{"compound": "C1 N3 Ta3 Ti1", "space_group": "Pm, #6", "method": "PET-OMAD-S (machine-learned potential)", "volume [Å³ per atom]": 10.5}
{"compound": "Zr2MoAu intermetallic", "space_group": "Fm-3m, #225", "method": "PBEsol+SOC", "volume [Å³ per atom]": 18.5}
{"compound": "C4 Ge1 Si3 Sn2", "space_group": "R3m, #160", "system": "at 6 GPa", "method": "HSE06", "calculated band gap [eV]": 0.00}
{"compound": "cobalt indium boride (Co3In2B2)", "space_group": "Cmmm, #65", "method": "PET-OMat-S (machine-learned potential)", "lowest optical phonon at the zone centre (negative if imaginary) [cm⁻¹]": 57.27}
{"compound": "FePt2Ni intermetallic", "space_group": "P4/mmm, #123", "method": "PBEsol", "calculated band gap [eV]": 0.00}
{"compound": "W2CrSe4Te2", "space_group": "P3m1", "system": "-2.4% uniaxial strain along [0001]", "method": "HSE06", "remark": "not the ground state; doubtful", "calculated smallest direct gap [eV]": 1.183}
{"compound": "B2 N1 P1", "space_group": "I-42d, #122", "system": "at 1.5 GPa", "method": "r2SCAN", "volume [Å³ per atom]": 8.5}
{"compound": "C4 Si2 Ta1 W1", "space_group": "P3m1, #156", "method": "RPA@r2SCAN", "energy of formation [eV per atom]": 0.10}